Simulation summary

amorphous In-Ga oxide (In:Ga = 1:1), O atom (neighbours Ga at 1.83 Å (which has 4 O), Ga at 1.86 Å (5 O), Ga at 2.05 Å (5 O); H at 2.28 Å; 2.28 Å from the defect) at interstitial H (charge -1; as H on metal; nearest metals Ga at 1.5 Å, Ga at 1.7 Å, Ga at 2.9 Å, In at 3.0 Å and In at 3.3 Å) / LAK ΔSCF on r²SCAN geometries (remark: not checked against measurements; a learned potential made the glass; usually not the lowest form at this charge; without the cell's charged background, about 0.2 eV higher per unit of positive charge) / XPS chemical shift ΔE_b of the O 1s level relative to its mean in the defect-free film: 0.02 eV
amorphous In-Ga-Zn oxide (In:Ga:Zn = 3:2:1), O atom (neighbours Ga at 1.90 Å (which has 5 O), Zn at 1.93 Å (4 O), Zn at 1.97 Å (5 O), In at 2.64 Å (5 O); 2.66 Å from the defect) at an O vacancy (charge +2; the missing O was bonded to 2 In, 1 Ga and 1 Zn; nearest metals In at 2.4 Å, In at 2.5 Å, Ga at 2.6 Å, Zn at 2.9 Å and Zn at 3.0 Å) / HSE06 ΔSCF on r²SCAN geometries (remark: not checked against measurements; a learned potential made the glass; without the cell's charged background, about 0.2 eV higher per unit of positive charge) / XPS chemical shift ΔE_b of the O 1s level relative to its mean in the defect-free film: 0.10 eV
amorphous In-Ga-Zn oxide (In:Ga:Zn = 2:3:1), O atom (neighbours Ga at 1.84 Å (which has 4 O), Ga at 1.91 Å (5 O), In at 2.22 Å (5 O); 2.49 Å from the defect) at an O vacancy (charge 0; the missing O was bonded to 1 In and 2 Ga; nearest metals Ga at 1.5 Å, In at 1.9 Å, Ga at 2.4 Å, Ga at 3.3 Å and Ga at 3.7 Å) / LAK ΔSCF on r²SCAN geometries (remark: not checked against measurements; a learned potential made the glass) / XPS chemical shift ΔE_b of the O 1s level relative to its mean in the defect-free film: -0.25 eV
non-crystalline La2O3 layer over a non-crystalline HfO2 underlayer, O atom (bonded to 4 La at 2.27 to 2.55 Å; 4.4 Å from the defect's centre; 5.0 Å into the amorphous La2O3 from the interface) at an O vacancy (charge 0; 3.5 Å into the amorphous La2O3 from the interface) in a stack / r²SCAN ΔSCF on HSE06 geometries (remark: atoms' shifts narrowly missed their lab check; one small model of the interface; includes a wider rearrangement of the stack; atoms move off their sites; the atoms were relaxed in a higher electronic state) / XPS binding-energy shift of O 1s from the same atom's defect-free value: 0.02 eV
ordered Hf0.5Zr0.5O2 [Pc], Ta_Hf-Sr_Hf, polar orthorhombic phase, Hf and Zr in alternate (001) planes, charge -1, atom: O with 1 Ta at 1.86 Å, 1 Zr at 2.19 Å and 1 Sr at 2.44 Å, 1.9 Å from the defect / HSE06 ΔSCF on r²SCAN geometries (remark: such values missed their lab check) / ΔE_B(O 1s) relative to the same site in the perfect lattice: 0.11 eV / O 1s core-level binding energy shift relative to the average over O sites in the perfect crystal: -0.13 eV
monoclinic HfO2(001) on amorphous SiO2, O atom (bonded to 1 H at 0.97 Å and 2 Si at 1.71 to 1.76 Å; bonded to the added H; 2.4 Å into the amorphous SiO2 from the interface) at interstitial H (charge +1; 3.3 Å into the amorphous SiO2 from the interface) in a stack / r²SCAN ΔSCF on HSE06 geometries (remark: atoms' shifts narrowly missed their lab check; one small model of the interface; includes this model's interface dipole) / O 1s core-level shift relative to the mean binding energy inside the defect-free monoclinic HfO2: 5.57 eV
(001)Ge/GeO2 structure (model no. 2), O atom (bonded to 2 Ge at 1.73 to 1.88 Å with an angle of 138°; 0.0 Å from the defect's centre; 4.4 Å into the amorphous GeO2 from the interface) at an O dangling bond (backed by one Ge) (charge -1; 4.4 Å into the amorphous GeO2 from the interface) in a stack / HSE06 ΔSCF (remark: atoms' shifts narrowly missed their lab check; one small model of the interface) / XPS binding-energy shift of O 1s from the same atom's defect-free value: -1.50 eV
non-crystalline Al2O3 layer over a non-crystalline In3GaZn2O8 underlayer, O atom (bonded to 2 Al at 1.82 to 1.91 Å, 1 In at 2.16 Å and 1 Zn at 2.18 Å; 2.5 Å from the defect's centre; 0.6 Å into the amorphous Al2O3 from the interface) at an O vacancy (charge +2; 0.4 Å into the amorphous Al2O3 from the interface) in a stack / HSE06 ΔSCF (remark: atoms' shifts narrowly missed their lab check; one small model of the interface; includes a wider rearrangement of the stack) / O 1s core-electron binding energy shift (ΔCEBE), zeroed at the interior average of the amorphous Al2O3 film without the defect: 0.51 eV
monoclinic HfO2 [P21/c], C on O's site next to La on Hf's site, charge -1, on the O site with 4 Hf at 2.14 to 2.25 Å, atom: O with 2 Hf at 1.98 to 2.08 Å and 1 La at 2.30 Å, 2.3 Å from the defect / HSE06 ΔSCF on r²SCAN geometries (remark: such values missed their lab check) / ΔE_B(O 1s) relative to the same site in the perfect lattice: -0.74 eV / O 1s core-level binding energy shift relative to the average over O sites in the perfect crystal: -1.00 eV
rhombohedral lanthanum aluminium oxide [R-3c], Si_Al-Mg_Al, charge 0, atom: O with 1 Si at 1.75 Å, 1 Mg at 2.06 Å and 4 La at 2.53 to 2.86 Å, 1.7 Å from the defect / PBEsol ΔSCF on r²SCAN geometries (remark: such values missed their lab check) / O 1s core-level shift relative to the perfect crystal: 0.17 eV
α-cristobalite SiO2(101) with 4.9 Q³ silanols/nm², O atom (in C4H13N2O3Si; bonded to 2 O) of the adsorbed product of the step O-SiH(NMe2)2* + O3 → O-Si(NMe2)2(OOOH)* (earlier: SiH(NMe2)3 binds at O-H and loses NMe2 as HNMe2), surface coverage 0.61 nm⁻² / HSE06 ΔSCF on r²SCAN+rVV10 geometries (remark: not checked against measurements; the product may have lower forms; less sure, as electrons probably drifted into a level that the hole pulls down) / ΔBE O 1s (ref. O bonded to 2 O in gas-phase O3): -6.57 eV
gaseous propionic acid (EtCOOH), O atom (bonded to H and C), isolated molecule / all-electron r²SCAN ΔSCF on r²SCAN+rVV10 geometries / O 1s BE shift from O with 2 bonded H neighbors in H2O vapor: 0.13 eV
amorphous In-Ga-Zn oxide (In:Ga:Zn = 4:1:1), O atom (neighbours Zn at 2.03 Å (which has 5 O), In at 2.05 Å (4 O), In at 2.11 Å (4 O); 2.75 Å from the defect) at an O vacancy holding two H (charge 0; as two H on metals; the missing O was bonded to 4 In; nearest metals In at 2.1 Å, In at 2.2 Å, In at 2.3 Å, In at 2.4 Å and Ga at 3.2 Å) / HSE06 ΔSCF on r²SCAN geometries (remark: not checked against measurements; a learned potential made the glass) / XPS chemical shift ΔE_b of the O 1s level relative to its mean in the defect-free film: -0.09 eV
orthorhombic Hf0.5Zr0.5O2(100)/amorphous SiO2 stack, O atom (bonded to 1 Al at 1.74 Å and 1 Zr at 1.89 Å with an angle of 126°; bonded to the added Al; 0.5 Å into the orthorhombic Hf0.5Zr0.5O2 from the interface) at an O vacancy with 2 Al in place of Hf and Zr beside it (charge -2; 1.0 Å into the orthorhombic Hf0.5Zr0.5O2 from the interface) in a stack / r²SCAN ΔSCF on HSE06 geometries (remark: atoms' shifts narrowly missed their lab check; one small model of the interface; the alloy is an ordered stand-in) / XPS binding-energy shift of O 1s from the same atom's defect-free value: -0.60 eV
monoclinic ZrO2(-111) hydroxylated to 4.5 bridged OH groups/nm², O atom (bonded to C, and to Zr of the surface) of intact adsorbed CoCp(CO)2, surface coverage 0.75 nm⁻² / HSE06 ΔSCF on r²SCAN+rVV10 geometries (remark: not checked against measurements; less sure, as electrons probably drifted into a level that the hole pulls down) / core-level O 1s binding-energy shift (relative to O bonded to C in gaseous CoCp(CO)2): -0.39 eV
hexagonal La2O3 [P-3m1], Y on La's site next to interstitial H, charge +1, atom: O with 1 H at 0.98 Å, 5 La at 2.71 to 2.93 Å, 1 O at 2.87 Å and 1 Y at 3.09 Å, 1.0 Å from the defect / HSE06 ΔSCF on r²SCAN geometries (remark: such values missed their lab check) / ΔE_B(O 1s) relative to the same site in the perfect lattice: 2.78 eV / O 1s core-level binding energy shift relative to the average over O sites in the perfect crystal: 2.52 eV
alpha-tin(II) oxide, H_i-F_O, charge 0, atom: O with 4 Sn at 2.20 to 2.30 Å and 1 F at 2.80 Å, 2.6 Å from the defect / HSE06 ΔSCF on r²SCAN geometries (remark: such values missed their lab check) / O 1s core-level shift relative to the perfect crystal: 0.00 eV
amorphous indium gallium oxide with an atomic In:Ga ratio of 1:5, O atom (neighbours Ga at 1.80 Å (which has 4 O), Ga at 1.80 Å (4 O); 2.68 Å from the defect) at an O vacancy with one H 3.2 Å away (charge -1; as H on metal; the missing O was bonded to 3 Ga; the metals nearest to the vacant site are Ga at 1.6 Å, In at 1.8 Å, Ga at 2.1 Å, Ga at 3.1 Å and Ga at 3.4 Å) / r²SCAN ΔSCF (remark: not checked against measurements; a learned potential made the glass; metals trap two of the electrons, and in HSE06 such forms are almost never as stable as charge +1; without the cell's charged background, about 0.2 eV higher per unit of positive charge) / XPS chemical shift ΔE_b of the O 1s level relative to its mean in the defect-free film: -0.89 eV
bixbyite In2O3 [Ia-3], Ga on In's site next to Mo on In's site, charge +3, on the In site with 6 O at 2.13 to 2.23 Å, atom: O with 1 Mo at 1.81 Å and 2 In at 2.30 to 2.39 Å, 1.8 Å from the defect / PBEsol ΔSCF on r²SCAN geometries (remark: such values missed their lab check) / O 1s core-level shift relative to the perfect crystal: 1.64 eV
hydroxylated (010) surface of β-Ga2O3 with OH densities of 5.8 nm⁻² (terminal) and 5.8 nm⁻² (bridging), O atom (in C2H6GaO3; bonded to 2 O; accepting an H bond from O) of the adsorbed product of the step O-GaMe2* + O3 → O-GaMe(OOOMe)* (earlier: GaMe3 binds at O-H and loses Me as CH4), surface coverage 0.73 nm⁻² / r²SCAN ΔSCF on r²SCAN+rVV10 geometries (remark: not checked against measurements; the product may have lower forms; less sure, as electrons probably drifted into a level that the hole pulls down) / ΔBE O 1s (ref. O bonded to 2 O in gas-phase O3): -7.53 eV / final-state (screening) contribution to the O 1s core-level binding-energy shift relative to O bonded to 2 O in gaseous O3: -2.79 eV
amorphous indium zinc oxide with an atomic In:Zn ratio of 1:2, O atom (neighbours Zn at 1.92 Å (which has 3 O), Zn at 1.93 Å (4 O), Zn at 1.97 Å (4 O), Zn at 2.13 Å (5 O); 3.31 Å from the defect) at an O vacancy (charge +2; the missing O was bonded to 1 In and 3 Zn; nearest metals Zn at 2.3 Å, In at 2.4 Å, Zn at 2.8 Å, Zn at 2.9 Å and Zn at 3.0 Å) / r²SCAN ΔSCF (remark: not checked against measurements; a learned potential made the glass; without the cell's charged background, about 0.2 eV higher per unit of positive charge) / XPS chemical shift ΔE_b of the O 1s level relative to its mean in the defect-free film: 0.50 eV
amorphous In-Ga oxide (In:Ga = 3:1), O atom (neighbours In at 1.99 Å (which has 4 O), In at 2.08 Å (6 O), In at 2.11 Å (4 O); 3.26 Å from the defect) at an O vacancy with one H 3.2 Å away (charge -1; as H on metal; the missing O was bonded to 4 In; the metals nearest to the vacant site are In at 1.8 Å, In at 1.8 Å, In at 2.4 Å, In at 3.8 Å and In at 3.8 Å) / r²SCAN ΔSCF (remark: not checked against measurements; a learned potential made the glass; metals trap two of the electrons, and in HSE06 such forms are almost never as stable as charge +1; without the cell's charged background, about 0.2 eV higher per unit of positive charge) / XPS chemical shift ΔE_b of the O 1s level relative to its mean in the defect-free film: -0.78 eV
amorphous In-Ga-Zn oxide (In:Ga:Zn = 1:4:1), O atom (neighbours Ga at 1.82 Å (which has 4 O), Ga at 1.87 Å (5 O), Ga at 2.03 Å (5 O); 2.81 Å from the defect) at an O vacancy (charge 0; the missing O was bonded to 1 In and 2 Ga; nearest metals Ga at 1.8 Å, In at 1.8 Å, Ga at 2.6 Å, Ga at 3.3 Å and Ga at 3.3 Å) / LAK ΔSCF on r²SCAN geometries (remark: not checked against measurements; a learned potential made the glass) / XPS chemical shift ΔE_b of the O 1s level relative to its mean in the defect-free film: -0.26 eV
amorphous mixed oxide of indium, gallium and zinc in the atomic proportions 1:2:1, O atom (of a hydroxyl; neighbours In at 2.16 Å (which has 5 O), In at 2.24 Å (5 O), In at 2.65 Å (5 O); H at 0.974 Å; 0.97 Å from the defect) at an O vacancy holding two H (charge +2; as one H on metal and a hydroxyl; the missing O was bonded to 2 In, 1 Ga and 1 Zn; nearest metals Zn at 2.0 Å, In at 2.2 Å, In at 2.3 Å, Ga at 2.5 Å and In at 3.4 Å) / LAK ΔSCF on r²SCAN geometries (remark: a learned potential made the glass; without the cell's charged background, about 0.2 eV higher per unit of positive charge) / XPS chemical shift ΔE_b of the O 1s level relative to its mean in the defect-free film: 2.04 eV
amorphous indium gallium oxide with an atomic In:Ga ratio of 1:2, O atom (neighbours Ga at 1.81 Å (which has 4 O), Ga at 1.95 Å (5 O), In at 2.22 Å (6 O); 2.66 Å from the defect) at an O vacancy (charge 0; the missing O was bonded to 1 In and 3 Ga; nearest metals Ga at 1.6 Å, Ga at 1.7 Å, Ga at 2.3 Å, In at 2.7 Å and Ga at 3.2 Å) / LAK ΔSCF on r²SCAN geometries (remark: not checked against measurements; a learned potential made the glass) / XPS chemical shift ΔE_b of the O 1s level relative to its mean in the defect-free film: -0.13 eV
non-crystalline ZrO2 layer over a non-crystalline Al2O3 underlayer, O atom (bonded to 3 Zr at 2.07 to 2.24 Å; 2.3 Å from the defect's centre; 4.7 Å into the amorphous ZrO2 from the other interface) at an O vacancy (charge +2; 5.5 Å into the amorphous ZrO2 from the interface) in a stack / PBEsol ΔSCF on HSE06 geometries (remark: atoms' shifts narrowly missed their lab check; one small model of the interface; includes a wider rearrangement of the stack) / XPS binding-energy shift of O 1s from the same atom's defect-free value: 0.52 eV / O 1s binding-energy shift excluding final-state screening, vs. the same atom with no defect: 0.53 eV / final-state contribution to the O 1s core-level shift relative to the same atom without the defect: -0.01 eV
sandwich of non-crystalline SiO2 between molybdenum (110) slabs enriched in oxygen by 1.8 atoms per nm², O atom (bonded to 1 B at 1.39 Å, 1 Si at 1.64 Å and 1 Mo at 2.38 Å; bonded to the added B; 2.3 Å into the amorphous SiO2 from the electrode's outer plane) at interstitial B (1.7 Å into the amorphous SiO2 from the electrode's outer plane) in a stack / LAK ΔSCF on r²SCAN geometries (remark: atoms' shifts narrowly missed their lab check; one small model of the interface; the stack has a lower, rebuilt form; includes a wider rearrangement of the stack; the shift's zero is unsure by a few tenths of an eV) / ΔBE(O 1s) vs. the defect-free a-SiO2 average at 3–5.5 Å from the metal: 0.02 eV
amorphous gallium zinc oxide with an atomic Ga:Zn ratio of 5:1, O atom (neighbours Ga at 1.88 Å (which has 4 O), Ga at 1.90 Å (5 O), Ga at 1.91 Å (4 O); 2.16 Å from the defect) at an O vacancy (charge +2; the missing O was bonded to 2 Ga and 1 Zn; nearest metals Ga at 2.1 Å, Ga at 2.5 Å, Zn at 2.6 Å, Ga at 2.9 Å and Ga at 3.3 Å) / HSE06 ΔSCF on r²SCAN geometries (remark: not checked against measurements; a learned potential made the glass; includes a lasting rearrangement of the glass; without the cell's charged background, about 0.2 eV higher per unit of positive charge) / XPS chemical shift ΔE_b of the O 1s level relative to its mean in the defect-free film: 0.91 eV
amorphous indium zinc oxide with an atomic In:Zn ratio of 2:1, O atom (neighbours In at 2.01 Å (which has 5 O), In at 2.08 Å (5 O), In at 2.13 Å (6 O); 3.47 Å from the defect) at an O vacancy holding one H (charge +1; as H on metal; the missing O was bonded to 2 In and 1 Zn; nearest metals Zn at 1.8 Å, In at 2.1 Å, In at 2.6 Å, In at 3.7 Å and Zn at 3.8 Å) / LAK ΔSCF on r²SCAN geometries (remark: not checked against measurements; a learned potential made the glass; includes a lasting rearrangement of the glass; without the cell's charged background, about 0.2 eV higher per unit of positive charge) / XPS chemical shift ΔE_b of the O 1s level relative to its mean in the defect-free film: 0.03 eV